formula; symmetry; functional; result
Bi3ScO7; C2221; DFT (r2SCAN); heat of formation -1.68 eV/atom
NaOsF6; R-3; the spin-polarised Bethe-Salpeter equation (on G0W0's levels from HSE06); lowest crystal-field (d-d) exciton energy calculated with the BSE 4.20 eV